surface step BH$_3$* + F* → BH$_2$* + HF* on an Mo(110) slab carrying 7.1 preadsorbed F atoms per nm², periodic surface cell of 1.12 square nanometres by optB88-vdW//rev-vdW-DF2 (remark: not checked against measurements; the layer rearranges into a higher form than its reference, and a lower one may exist; an adsorbed state may be short-lived) => ΔE$_{rxn}$ (species adsorbed separately) 1.10 eV
surface reaction SiCl$_3$F* → SiCl$_2$F* + Cl* on the Si-terminated PtSi(011) surface (axes b < a < c) by RPBE//rev-vdW-DF2 (remark: not checked against measurements) => ΔE$_{rxn}$ (species adsorbed separately) -1.31 eV
decomposition of surface-bound CH2CNHC to surface-bound CH2CNC and hydrogen adatom on Rh(111) by optB88-vdW//rev-vdW-DF2 (remark: not checked against measurements) => ΔE$_{rxn}$ (species adsorbed separately) -0.01 eV
wurtzite CoO(0001) with 5.7 bridging OH per nm² (a model of cobalt's native oxide), reaction MoCl5 → MoCl4* + Cl* at a full inhibitor layer of acetic acid (bound by AcOH + OH* → C2H3O2* + H2O; 5.7 per nm²), less one molecule per cell,, 1.40 nm² cell by r2SCAN+rVV10 (remark: not checked against measurements; in the adsorbed product the ligand only bridges to the surface; other bonds change too) => reaction energy to the adsorbed products, relative to the separated reactants -3.15 eV
the reaction BN* → B* + N* on Ir(211) by r2SCAN+rVV10//rev-vdW-DF2 (remark: not checked against measurements) => ΔE$_{rxn}$ (species adsorbed separately) -0.16 eV
amorphous SiO$_2$ with 4.1 OH/nm², reaction O-[C3H9Si]* + Ru(acac)2(CO)2 → O-Ru(acac)(CO)2* + [C3H9Si]acac (Ru(acac)2(CO)2 = bis(acetylacetonato)dicarbonylruthenium) at a full inhibitor layer of (dimethylamino)trimethylsilane (bound by SiMe3(NMe2) + H* → SiC3H9* + C2H7N; 2.8 per nm²), less one molecule per cell,, 1.45 nm² periodic slab model by ωB97M-V//r2SCAN+rVV10 (remark: not checked against measurements; one patch of a glass that a learned potential made; the slab has a lower form) => reaction energy to the adsorbed products, relative to the separated reactants 1.30 eV, ΔE, separated reactants → separated products 1.56 eV
decomposition of surface-bound RuH(PF$_3$)$_3$ to surface-bound RuH(PF$_3$)$_2$ and PF$_3$ on aluminum-terminated RuAl(100) by optB88-vdW//rev-vdW-DF2 (remark: this method puts whole depositions too far uphill; an adsorbate has partly split) => ΔE$_{rxn}$ (species adsorbed separately) -1.16 eV
Nb(110) with a terrace F coverage of 3.3 nm⁻², etch step *NbF3 + *F → NbF4(g) (the Nb is an adatom, and takes F from the terrace), in-plane supercell area: 1.23 nm2 by RPBE//r2SCAN+rVV10 (remark: not checked against measurements; the initial surface has a lower form; the product is barely a minimum) => reaction energy to the adsorbed products, before desorption 0.28 eV
step in which adsorbed CHCHCHCHCC and adsorbed O react to give adsorbed CCHCHCHCC and adsorbed OH on Cu(111) by optB88-vdW//rev-vdW-DF2 (remark: not checked against measurements) => ΔE$_{rxn}$ (species adsorbed separately) -0.38 eV
cleavage of fluorine from surface-bound TaF$_3$, with TaF$_2$ and F both staying adsorbed, on TaSi$_2$(10-12) terminated by silicon by r2SCAN+rVV10//rev-vdW-DF2 (remark: this method puts whole depositions too far uphill) => ΔE$_{rxn}$ (species adsorbed separately) -0.12 eV
surface reaction SiHCl(a) → SiH(a) + Cl(a) on the Si termination of HfSi(210) (unit cell axes b < c < a) by r2SCAN+rVV10//rev-vdW-DF2 (remark: not checked against measurements) => ΔE$_{rxn}$ (species adsorbed separately) -0.12 eV
Ru(0001): BHOC(CH$_3$)(CHC(CH$_3$)(O))* -> BOC(CH$_3$)(CHC(CH$_3$)(O))* + H* by RPBE//rev-vdW-DF2 (remark: not checked against measurements) => ΔE$_{rxn}$ (species adsorbed separately) 0.01 eV
the reaction CH3NHCH2* → CH3NHCH* + H* on Ni-terminated δ-Ni2Si(100) (axes b < a < c) by RPBE//rev-vdW-DF2 (remark: not checked against measurements) => ΔE$_{rxn}$ (species adsorbed separately) 0.36 eV
organosilicate glass (SiCOH) with two methyl groups to three Si (modelled as Si27C18O45H54), reaction Si-O + H2O → Si-OH + H-O of one molecule with one Si-O bond, at one 1.61 Å bond picked for a low transition state, with the attacked Si bonded to 4 O, and the leaving O to 2 Si at an angle of 133° to the bond by r2SCAN on r2SCAN+rVV10 geometries (remark: the same calculation in r2SCAN+rVV10 missed its lab check on reaction energies; the glass is a bond-switching model) => reaction energy ΔE referenced to the isolated molecule and the bare glass, negative if favorable 0.01 eV
cleavage of fluorine from surface-bound SiF$_3$, with SiF$_2$ and F both staying adsorbed, on Mo$_5$Si$_3$(110) terminated by silicon by optB88-vdW//rev-vdW-DF2 (remark: not checked against measurements) => ΔE$_{rxn}$ (species adsorbed separately) 0.24 eV
amorphous Si4O5N2, reaction Si-O + H2O → Si-OH + H-O of one molecule with one Si-O bond, at one 1.62 Å bond picked as typical, with the attacked Si bonded to 3 O and 1 N, and the leaving O to 2 Si at an angle of 124° to the bond by rev-vdW-DF2 on r2SCAN+rVV10 geometries (remark: the same calculation in r2SCAN+rVV10 missed its lab check on reaction energies; a learned potential made the glass; the attacked bond doesn't fully break) => reaction energy ΔE referenced to the isolated molecule and the bare glass, negative if favorable 1.11 eV